DFT results

| formula | space group | theory | result | expt. |
|---|---|---|---|---|
| TaGe | Fm-3m | GGA-PBEsol | volumetric mass density 11.94 g/cm^3; mean NN distance 2.603 angstrom; cell length a 5.205 angstrom; average distance from the Ta site to its 6 nearest neighbors 2.603 angstrom | - |
| As2B3GaN2 | No. 38 | GGA-PBEsol | volumetric mass density 5.170 g/cm^3; mean NN distance 1.807 angstrom; cell length a 3.165 angstrom; b 6.239 angstrom; lattice constant c 9.110 angstrom; average distance from the As site to its 4 nearest neighbors 2.084 angstrom | - |
| CdMg4O6Zn | No. 8 | GGA-PBE | volumetric mass density 3.808 g/cm^3; mean NN distance 2.024 angstrom; cell length a 7.236 angstrom; b 5.668 angstrom; lattice constant c 7.891 angstrom; cell angle beta (conventional cell) 90.58 deg | - |
| CeCuHSi | No. 164 | GGA-PBE | volumetric mass density 6.421 g/cm^3; mean NN distance 2.128 angstrom; cell length a 4.095 angstrom; lattice constant c 8.291 angstrom; average distance from the Si site to its 4 nearest neighbors 2.422 angstrom | - |
| platinum disulfide | No. 205 | PBE+D3(BJ) | volumetric mass density 8.681 g/cm^3; mean NN distance 2.396 angstrom; cell length a 5.832 angstrom; shortest distance between platinum and a neighbouring atom 2.396 angstrom | PtS2 (P-3m1): density 7.66 g/cm³ (298 K) |
| O6Si2Sn | No. 5 | LDA | volumetric mass density 3.720 g/cm^3; mean NN distance 1.654 angstrom; cell length a 9.034 angstrom; b 4.770 angstrom; lattice constant c 5.611 angstrom; cell angle beta (conventional cell) 90.62 deg | - |
| AlN4P3 | No. 187 | PBE+D3(BJ) | volumetric mass density 3.200 g/cm^3; mean NN distance 1.803 angstrom; cell length a 3.112 angstrom; lattice constant c 10.88 angstrom; average distance from the P site to its 3 nearest neighbors 1.805 angstrom | - |
| AgHg | No. 221 | GGA-PBEsol | volumetric mass density 13.59 g/cm^3; mean NN distance 2.904 angstrom; cell length a 3.353 angstrom; average distance from the Hg site to its 8 nearest neighbors 2.904 angstrom | - |